Calculated properties

transition-state theory on optB88-vdW//r²SCAN+rVV10 gives HfCl4 adsorbed on a full inhibitor layer of aniline (bound by aniline → C6H6N* + ½ H2; 1.9 per nm²) on clean Ru(0001) surface (10 Pa gas pressure, 1.57 nm² cell) (remark: not checked against measurements; with estimated vibrations) a lg θ_eq for molecular adsorption at 250 °C, with no reactions considered of 0.0.

transition-state theory on ωB97M-V//r²SCAN+rVV10 predicts that MoO2Cl2 adsorbed on a full inhibitor layer of (dimethylamino)trimethylsilane (bound by SiMe3(NMe2) + H* → SiC3H9* + C2H7N; 2.7 per nm²) on amorphous MoO3, OH coverage 4.1 nm⁻² (native MoOx model) (10 Pa gas pressure, 1.46 nm² cell) (remark: not checked against measurements; a surface atom is drawn up, over an unknown barrier; one patch of a glass that a learned potential made; with estimated vibrations) has a lg θ_eq for molecular adsorption at 400 °C, with no reactions considered of -10.8.

transition-state theory on HSE06-D3(BJ)//r²SCAN+rVV10 predicts that MoCl5 adsorbed on dried non-crystalline SiO2 featuring exposed, strained Si sites and free OH groups at an areal density of 1.4 nm⁻² (10 Pa gas pressure, 1.45 nm² cell) (remark: not checked against measurements; one patch of a glass that a learned potential made; the slab has a lower form) has a lg θ_eq for molecular adsorption at 250 °C, with no reactions considered of -4.7.

transition-state theory on r²SCAN+rVV10 predicts that bis(ethylbenzene)molybdenum adsorbed on a full inhibitor layer of trimethoxy(propyl)silane (bound by Si(nPr)(OMe)3 → SiC5H13O2* + CH2O* + ½ H2; 2.0 per nm²) on clean Mo(110) surface (10 Pa gas pressure, 1.54 nm² cell) (remark: not checked against measurements; with estimated vibrations) has a lg θ_eq for molecular adsorption at 250 °C, with no reactions considered of -7.2.

transition-state theory on optB88-vdW//r²SCAN+rVV10 gives MoCl5 adsorbed on a full inhibitor layer of 1,2,4-triazole (bound by triazole + NH2* → C2H2N3* + NH3; 3.4 per nm²), less one molecule per cell, on amorphous Si3N4 with surface densities of 4.3 NH2 and 4.3 NH per nm² (10 Pa gas pressure, 1.16 nm² cell) (remark: not checked against measurements; one patch of a glass that a learned potential made; the slab has a lower form; with estimated vibrations) a lg θ_eq for molecular adsorption at 400 °C, with no reactions considered of -1.8.

transition-state theory on rev-vdW-DF2//r²SCAN+rVV10 predicts that H2 adsorbed on amorphous HfO2 surface with 6.7 OH groups per nm² following the reaction MoCl5 → MoCl4* + Cl* (10 Pa gas pressure, 1.19 nm² cell) (remark: not checked against measurements; one patch of a glass that a learned potential made) has a lg θ_eq for molecular adsorption at 250 °C, with no reactions considered of -8.4.

transition-state theory on r²SCAN+rVV10 predicts that H2 adsorbed on Cu2O(100) with 5.6 bridging OH per nm² (a model of copper's native oxide), carrying the product of Mo(CO)6 → Mo(CO)5* + CO (1.43 nm² cell, gas at 10 Pa) (remark: not checked against measurements) has a lg θ_eq for molecular adsorption at 250 °C, with no reactions considered of -6.8.

transition-state theory on rev-vdW-DF2//r²SCAN+rVV10 predicts that tetrakis(dimethylamido)hafnium adsorbed on a full inhibitor layer of 1,2,4-triazole (bound by triazole → C2H2N3* + ½ H2; 5.4 per nm²), less one molecule per cell, on bare Cu(111) (1.48 nm² cell, gas at 10 Pa) (remark: not checked against measurements; a better pose may have been missed; the inhibitors move aside, over an unknown barrier; with estimated vibrations) has a lg θ_eq for molecular adsorption at 250 °C, with no reactions considered of -7.3.

transition-state theory on r²SCAN+rVV10 predicts that 1-hexyne adsorbed on clean W(110) surface (10 Pa gas pressure, 1.13 nm² cell) has a lg θ_eq for molecular adsorption at 250 °C, with no reactions considered of 0.0.

transition-state theory on r²SCAN+rVV10 gives tricarbonyl(trimethylenemethane)ruthenium adsorbed on a full inhibitor layer of (dimethylamino)trimethylsilane (bound by SiMe3(NMe2) + H* → SiC3H9* + C2H7N; 3.4 per nm²), less one molecule per cell, on amorphous InGaZnO4 surface bearing 6.9 OH groups per nm² (10 Pa gas pressure, 1.16 nm² cell) (remark: not checked against measurements; one patch of a glass that a learned potential made; the slab has a lower form; with estimated vibrations) a lg θ_eq for molecular adsorption at 250 °C, with no reactions considered of -8.6.

transition-state theory on rev-vdW-DF2//r²SCAN+rVV10 predicts that MoF6 adsorbed on a full inhibitor layer of 3-hexyne (bound by hexyne → C6H9* + ½ H2; 2.8 per nm²), less one molecule per cell, on bare TiN(100) (1.78 nm² cell, gas at 10 Pa) (remark: not checked against measurements; its electronic state is in doubt; with estimated vibrations) has a lg θ_eq for molecular adsorption at 400 °C, with no reactions considered of 0.0.

transition-state theory on optB88-vdW//r²SCAN+rVV10 gives tetrakis(dimethylamido)hafnium adsorbed on a full inhibitor layer of acetylacetone (enol) (bound by Hacac + OH* → C5H7O2* + H2O; 2.0 per nm²), less one molecule per cell, on amorphous TiO2 surface bearing 4.1 OH groups per nm² (10 Pa gas pressure, 1.46 nm² cell) (remark: not checked against measurements; one patch of a glass that a learned potential made; with estimated vibrations) a lg θ_eq for molecular adsorption at 250 °C, with no reactions considered of -2.1.

transition-state theory on rev-vdW-DF2//r²SCAN+rVV10 gives MoO2Cl2 adsorbed on a full inhibitor layer of butanethiol (bound by BuSH → C4H9S* + H*; 5.1 per nm²) on clean (001) surface of C54-TiSi2 (10 Pa gas pressure, 1.57 nm² cell) (remark: not checked against measurements; the slab has a lower form; with estimated vibrations) a lg θ_eq for molecular adsorption at 400 °C, with no reactions considered of -9.1.

transition-state theory on r²SCAN+rVV10 predicts that MoO2Br2 adsorbed on clean Pt(111) surface (10 Pa gas pressure, 1.07 nm² cell) (remark: its electronic state is in doubt; the adsorbed molecule has a nearly broken bond) has a lg θ_eq for molecular adsorption at 250 °C, with no reactions considered of 0.0.

transition-state theory on optB88-vdW//r²SCAN+rVV10 gives bis(ethylbenzene)molybdenum adsorbed on a full inhibitor layer of acetic acid (bound by AcOH + OH* → C2H3O2* + H2O; 5.4 per nm²), less one molecule per cell, on amorphous Al2O3 with 7.2 OH per nm² (1.11 nm² cell, gas at 10 Pa) (remark: not checked against measurements; one patch of a glass that a learned potential made; the reference layer relaxed to a lower form; the slab has a lower form; with estimated vibrations) a lg θ_eq for molecular adsorption at 250 °C, with no reactions considered of -6.3.

transition-state theory on ωB97M-V//r²SCAN+rVV10 predicts that H2 adsorbed on hydroxylated monoclinic ZrO2(-111), with 4.5 bridging OH per nm², carrying the product of O-H* + RuCp2 → O-Ru(C5H5)* + CpH (10 Pa gas pressure, 1.33 nm² cell) (remark: not checked against measurements; the precursor's own reaction is doubtful) has a lg θ_eq for molecular adsorption at 250 °C, with no reactions considered of -8.2.

transition-state theory on ωB97M-V//r²SCAN+rVV10 gives SiH3Cl adsorbed on Si(100)-(2×1):Cl with one Cl per dimer atom (10 Pa gas pressure, 1.18 nm² cell) (remark: not checked against measurements) a lg θ_eq for molecular adsorption at 250 °C, with no reactions considered of -9.1.